Calculated properties

## SnPbO2 [P4mm, tetragonal], (001) biaxial strain, ε = +3.6%
rev-vdW-DF2 results
ΔE vs. the undeformed cell: 18.54 meV/atom
mean in-plane stress σ∥ (positive = tensile): 4.237 GPa

## In2Sn2AgAu [P-6m2, hexagonal]
SCAN results
remark: doubtful: it includes the strain energy of another functional's geometry
E_f: 0.10 eV/atom